Simulation summary

compound  case  method  remark  energy required for removal at the least strongly held site found, any ligands being taken from the surface [eV]
originally adsorbate-free amorphous InGaZnO4 following an uptake of 7.7 HCl per nm²  removal of one surface atom as GaCl3(g), lateral cell area of 1.16 nm²  r2SCAN+rVV10  not checked against measurements; a rebuilt layer, which a real surface needn't reach; an upper bound; one patch of a glass that a learned potential made  4.37